Computed values

Formula; Symmetry; Theory; Result
A15 Mo3Ge; Pm-3n; LAK; density of states N(E) averaged over approximately EF ± 0.2 eV 0.496 states/eV per atom
Ga3ScO6; #8; DFT-PBE; V/N 11.6 Å^3/atom